Q: What does optB88-vdW//rev-vdW-DF2 give for the reaction Co(iPr-amd)2* → Co(CH3CH(CH3)NC(CH3)NC(CH3)CH3)(iPr-amd)* + H* on Co/Si-terminated CoSi(100) precovered with 10.2 H per nm² (1.56 nm² cell, iPr-amd: N,N'-diisopropylacetamidinate) (remark: the same calculation in rev-vdW-DF2 missed its lab check on clean surfaces' barriers; close to its periodic image, so may depend on the cell's size; the barrier may be far too high, as the path may not begin at the reactant's lowest pose)?
A: The activation barrier from the adsorbed reactant is 0.87 eV.

Task: estimate the harmonic transition-state theory on r2SCAN+rVV10//rev-vdW-DF2 result for the reaction Ir(MeCp)(chd)* → Ir(MeCp)* + chd* on Ir(211) precovered with 1.6 (MeCp) per nm² (1.82 nm² cell, chd: 1,3-cyclohexadiene) (remark: the same calculation in rev-vdW-DF2 missed its lab check on clean surfaces' barriers; an adsorbate's ring lies on the surface, and has nearly left its metal; may be too fast, as any rise to the separated fragments isn't counted).
Answer: log10 of the forward rate constant in s⁻¹ (200 °C) 0.1, log10 of the forward rate constant in s⁻¹ (300 °C) 2.5 and log10 of the forward rate constant in s⁻¹ (400 °C) 4.2